DFT results

compound	symmetry	functional	remark	result
NaBaCdSb	P4_2/mmc	PBEsol	-	ΔE vs. F-43m order 92.55 meV atom⁻¹
CaLaAuGa	P4_2/mmc	PBEsol	doubtful	ΔE vs. F-43m order 23.69 meV atom⁻¹
ZrIrCuAl	P-43m	WC	doubtful: it includes the strain energy of another functional's geometry	ΔE vs. F-43m order 63.83 meV atom⁻¹
DyCuPb	P4_222	HISS	doubtful: it includes the strain energy of another functional's geometry	ΔE vs. F-43m order -296.1 meV atom⁻¹
NaCaIrH6	P4_2/mmc	RPA@r2SCAN	-	ΔE vs. F-43m order 5.575 meV atom⁻¹
TaCoNiGa	P42/mmc	PET-OMat-S (machine-learned potential)	-	ΔE vs. F-43m order -9.487 meV atom⁻¹
ZrNH	P4_222	LAK	doubtful: it includes the strain energy of another functional's geometry	ΔE vs. F-43m order 238.8 meV atom⁻¹
ZrPdCuIn	P-43m	r2SCAN	doubtful	ΔE vs. F-43m order 0.886 meV atom⁻¹
AgSnBi	P-43m	HSE12+SOC	doubtful: it includes the strain energy of another functional's geometry	ΔE vs. F-43m order 4.016 meV atom⁻¹
AuZnAs	P-43m	SCAN+rVV10	doubtful: it includes the strain energy of another functional's geometry	ΔE vs. F-43m order 51.89 meV atom⁻¹
LiNbIrAl	P4_222	SCAN	doubtful: it includes the strain energy of another functional's geometry	ΔE vs. F-43m order 422.4 meV atom⁻¹
HfCoPdIn	P-43m	BEEF-vdW	doubtful: it includes the strain energy of another functional's geometry	ΔE vs. F-43m order -42.68 meV atom⁻¹
VWMoMn	P4/nmm	RPA@r2SCAN	-	ΔE vs. F-43m order -12.92 meV atom⁻¹
ordered Ta0.5Nb0.5W0.5Mo0.5	P4_222	HSE12s	doubtful: it includes the strain energy of another functional's geometry	ΔE vs. F-43m order -2.977 meV atom⁻¹
TiFeCoSi	P4_222	r2SCAN	doubtful: it includes the strain energy of another functional's geometry	ΔE vs. F-43m order 163.3 meV atom⁻¹
HfRuRhIn	P4/nmm	LDA	doubtful: it includes the strain energy of another functional's geometry	ΔE vs. F-43m order -11.25 meV atom⁻¹
BaPbUCoO6	P4/nmm	TM	doubtful: it includes the strain energy of another functional's geometry	ΔE vs. F-43m order 73.92 meV atom⁻¹
PdAgZnAl	P4/nmm	HSEsol	doubtful: it includes the strain energy of another functional's geometry	ΔE vs. F-43m order -17.71 meV atom⁻¹
LiZrIrSn	P4/nmm	PET-OMAD-S (machine-learned potential)	-	ΔE vs. F-43m order 292.6 meV atom⁻¹
CaHF	P4/nmm	PET-OMat-S (machine-learned potential)	-	ΔE vs. F-43m order -16.19 meV atom⁻¹
NbCoNiAl	P-43m	WC	doubtful: it includes the strain energy of another functional's geometry	ΔE vs. F-43m order -15.70 meV atom⁻¹
MgLaYAl	P-43m	WC	doubtful: it includes the strain energy of another functional's geometry	ΔE vs. F-43m order 16.73 meV atom⁻¹
TiCoNiAl	P4_2/mmc	HISS	doubtful: it includes the strain energy of another functional's geometry	ΔE vs. F-43m order 452.2 meV atom⁻¹
LiScPdGe	P4/nmm	PBEsol	-	ΔE vs. F-43m order 261.0 meV atom⁻¹
LiZrNiIn	P-43m	HSE06	doubtful: it includes the strain energy of another functional's geometry	ΔE vs. F-43m order 194.2 meV atom⁻¹
HfPtCuIn	P42/mmc	PET-OMat-S (machine-learned potential)	-	ΔE vs. F-43m order 160.3 meV atom⁻¹
HfIrSb	P4/nmm	r2SCAN+SOC	doubtful: it includes the strain energy of another functional's geometry	ΔE vs. F-43m order 354.6 meV atom⁻¹
LiNbCoAl	P4_2/mmc	PET-OMat-S (machine-learned potential)	-	ΔE vs. F-43m order 221.0 meV atom⁻¹
MnTaMoIr	P-43m	PBEsol	-	ΔE vs. F-43m order 18.27 meV atom⁻¹; Hill-averaged shear modulus GH 90.73 GPa; isotropic Young's modulus in the Voigt–Reuss–Hill (VRH) scheme 242.4 GPa; highest zone-center phonon frequency of the computed cell 252.3 1/cm; Poisson's ratio (Hill) 0.336; polycrystalline longitudinal sound velocity 4.992 km/s
NaLuRhSb	P4_222	HSE06	doubtful: it includes the strain energy of another functional's geometry	ΔE vs. F-43m order 177.7 meV atom⁻¹
BaSrZrTaO6	P4/nmm	GAM	doubtful: it includes the strain energy of another functional's geometry	ΔE vs. F-43m order -3.706 meV atom⁻¹
ScNbMnFe	P42/mmc	MACE-MPA-0 (machine-learned potential)	-	ΔE vs. F-43m order 35.26 meV atom⁻¹